Computed values

TaAgO₃ (#167); r2SCAN meta-GGA; ρ: 9.23 g cm⁻³; energy above the convex hull of competing phases: -1 meV per atom; E_coh: 6.10 eV atom⁻¹; vs measured: TaAgO3 (perovskite type): density 9.244 g/cm³ (X-ray cell volume)
TiIBr₂ (#63), double counting: following, kelvin: 600; PBEsol+DMFT at 600 K; minimum of the magnetic-ion character at the VBM and at the CBM (DMFT, 0 if gapless or if the gap is set by a wide band): 88 %
Cu₂NaSbS₄ (#121); HSE06 hybrid DFT; formation energy per atom: -0.49 eV atom⁻¹
CoCrO₅P (#15); r²SCAN+U; energy above the convex hull of competing phases: 6 meV per atom
CrF₂ (#29); r²SCAN+U+rVV10; total magnetic moment per atom: 1.33 μB/atom
CrMnCs₂O₄ (#20); GGA-PBE; formation energy per atom: -1.68 eV atom⁻¹
Ba₄Rb₂Si₂O₉ (#87); r2SCAN meta-GGA; ρ: 5.03 g cm⁻³; energy above the convex hull of competing phases: 43 meV per atom; E_coh: 5.49 eV atom⁻¹
AuPtRbSe₂ (#63); r²SCAN+rVV10; calculated E_g (direct): 2.06 eV